DFT results

trigonal Cd3S2Te in #156; DFT (r2SCAN); volume 28.4 Å³ per atom
HgBiO2 in P63/mmc; PBE+D3(BJ) (remark: doubtful: it includes the strain energy of another functional's geometry); formation energy -0.62 eV per atom
trigonal Al4B4P5As3 in #156; MACE-MPA-0 (machine-learned potential); formation energy -0.15 eV per atom
InF3 in P-3m1, at 12 GPa; DFT (PBEsol); lattice constant a 3.649 Å; lattice constant c 4.057 Å; density 6.099 g/cm³; mean distance to the nearest neighbour 2.108 Å; mean distance from the In site to its 8 nearest neighbours 2.147 Å; vs experiment: InF3 (hexagonal, R-3c) at ambient pressure: density = 4.39 g/cm³ (298 K)
orthorhombic hafnium vanadium oxide (HfV2O6) in #21, -1% biaxial strain in the (100) plane; DFT (PBE); volume 20.6 Å³ per atom
rock-salt LiBr; GW (G₀W₀@PBE); calculated smallest direct gap 7.401 eV; vs experiment: band gap = 7.6 eV (rock salt, mostly low-temperature values)
TeSi3O8 in C2; DFT (PBE); calculated smallest direct gap 3.904 eV
rhombohedral magnesium tin oxide (MgSnO3) in #155, -1.2% uniaxial strain along [11-20]; DFT (PBEsol); mean transverse strain 0.371 %